Calculated properties

We ran BEEF-vdW on a (110)-oriented surface of Y₄RuCu₃ (space group P4/mmm) (9.6-Å-thick slab) and found that its density of states within about 0.2 eV of the Fermi level is 0.872 states/eV per atom. We ran r2SCAN meta-GGA on a tin atom occupying an iridium lattice site in A15 Mo₃Ir (1/8 substitution) and found that its density of states within about 0.4 eV of the Fermi level is 0.976 states/eV per atom. We ran HSE12 on Hg3Zn2Te5 (space group Imm2) and found that its calculated smallest direct gap is 0.928 eV and its hole mass (harmonic mean over directions) is 0.153 m_e. We ran r2SCAN meta-GGA on a (010)-oriented surface of β-YF3-type GdF₃ (3.5-Å-thick slab) and found that its magnetic moment is 1.75 μB/atom. When a (100)-oriented surface of BaMgAg (space group I4/mmm) (11.8-Å-thick slab) is calculated with N12, the surface energy is 0.58 J/m2. We ran r2SCAN meta-GGA on CsH2N (space group P1) and found that its lattice constant a is 4.216 Å, its lattice constant b is 4.526 Å and its lattice constant c is 4.554 Å. We ran vdW-DF3-opt2 on a (001)-oriented surface of MoRu₆Al₅ (space group Immm) (12.7-Å-thick slab) and found that its density of states within about 0.2 eV of the Fermi level is 0.656 states/eV per atom. We ran TM on IrAsTe (space group P2₁/c) (remark: doubtful: the gap is so narrow that the bands may be inverted) and found that its electron effective mass is 0.50 m_e.